Computed values

Calculations on a (100)-oriented surface of cubic ScVRu2 [Fm-3m] with r2SCAN meta-GGA yield a vacuum work function of 3.6 eV. Calculations on a neutral oxygen vacancy (V_O) in orthorhombic LiBe2BO4 [Pmn21] (O-rich limit) with r2SCAN meta-GGA yield a formation energy E_f of 7.5 eV. Calculations on rhombohedral CsBe2ScAl6V2O18 [R-3m] with HSE06 hybrid DFT yield a theoretical direct band gap of 4.55 eV. With a learned potential, on slabs that it relaxed and DFT didn't, we obtain for tetragonal V5As4 [I4/m] a mean surface energy γ of the equilibrium morphology (slabs relaxed by ML force field, not by DFT) of 1.42 J/m², an area fraction of the dominant facet family in the Wulff shape (MLIP-relaxed slabs, no DFT relaxation) of 60 %, an equilibrium morphology flatness from MLFF-optimised slabs without DFT re-optimisation of 1, an elongation of the equilibrium crystal shape from slabs relaxed with a machine-learned potential rather than DFT of 1.63 and a Wulff particle sphericity Ψ (surface slabs relaxed by a machine-learning force field, not DFT) of 0.87. With HSEsol, we obtain for orthorhombic K2PbI4 [Pbam] a magnetic moment per atom of 0.0 Bohr magnetons per atom. Calculations on a (102)-oriented surface of orthorhombic CeTaC2 [Pnma] with r2SCAN meta-GGA yield a surface formation energy of 1.9 J/m². Calculations on the (112) surface of Ti3GeO8 [P-4m2] with r2SCAN meta-GGA yield a surface formation energy of 1.0 J/m². With vdW-DF3-opt2, we obtain for rhombohedral Nb4SiS8F3 [R3m] a ΔH_f of -1.6 eV per atom. With r2SCAN meta-GGA, we obtain for a (100)-oriented surface of tetragonal TlBa6Lu2Ta3O18 [I4/m] a surface formation energy of 1.2 J/m². With r2SCAN+rVV10, we obtain for a (10-12)-oriented surface of trigonal SiBCP [P3m1] (remark: may be polar) a surface formation energy of 2.6 J/m². With r2SCAN meta-GGA, we obtain for orthorhombic K2Pt3S4 [Fmmm] a modulus of rigidity of 10 GPa and a Young's modulus (Y) of 26 GPa. Calculations on triclinic ordered YW0.125Mo0.875O3 [P1] with r2SCAN+U yield a ΔH_f of -2.9 eV per atom. With r2SCAN meta-GGA, we obtain for orthorhombic CaCoP [Pnma] a crystallographic density D_x of 3.94 g/cm3, a decomposition energy ΔE_d (compound minus competing phases) of 143 meV atom⁻¹, an atomisation energy per atom of 4.17 eV per atom and a N(E_F) of 0.22 per eV per atom. With r2SCAN meta-GGA, we obtain for TiNi8Zn3 [Pmma] (remark: the magnetic order is undecided) a largest local moment of 0.25 Bohr magnetons, a μ_0M of 0.06 T, an abs(P(E_F)) of 29 % and a lowest energy among non-FM spin configurations, referenced to FM of 0.4 meV per magnetic atom. Calculations on tetragonal Ni3Cu6Ag2Au2Al6 [I4/mmm] (face: (0 0 1)) with r2SCAN meta-GGA yield a γ_(001) for the most stable termination of 0.99 J/m² and a work function Φ of the (001) surface (lowest-energy termination) of 4.12 eV. With HSE06+D3, we obtain for triclinic ordered Cs4Ta0.5Nb0.5AsS3 [P1] a theoretical band gap of 2.6 eV. Calculations on the (20-23) surface of Ta5CN4 [P-6m2] with r2SCAN meta-GGA yield a surface formation energy of 3.0 J/m². Calculations on a (11-20)-oriented surface of hexagonal Mn2Ge [P63/mmc] (slab: large) with r2SCAN meta-GGA yield a hydrogen adsorption energy calculated with the r²SCAN functional of -0.50 eV, a chlorine adsorption energy calculated with the r²SCAN functional of -1.77 eV and an E_ads(H) − E_ads(Cl) (r2SCAN) of 1.27 eV. With r2SCAN+rVV10, we obtain for triclinic TaNbO5 [P-1] a self-trapping energy E_ST for electrons of 0.27 eV and an electron polaron level depth (E_CBM − ε_pol) of 0.85 eV. With r2SCAN meta-GGA, we obtain for triclinic V31O49 [P1] a theoretical band gap of 0.0 eV. As measured, TiB (Pnma) has a formation enthalpy of -160 kJ/mol (298 K). Calculations on hexagonal TiB (titanium monoboride) [P63/mmc] with r2SCAN meta-GGA yield a ΔH_f of -0.8 eV per atom. With r2SCAN+rVV10, we obtain for a (110)-oriented surface of monoclinic MgCo2Ga4Ge [P2] (spin polarization neglected) (remark: perhaps lowered by a distortion) a surface formation energy of 1.2 J/m². Calculations on cubic Cr3B7O13Br with r2SCAN+U yield a largest local moment of 3.16 Bohr magnetons, a μ_0M of 0.00 T and a lowest energy among non-FM spin configurations, referenced to FM of -16 meV per magnetic atom. Calculations on Ca3SiO [Pnma] with r2SCAN meta-GGA yield a ΔH_f of -1.6 eV per atom.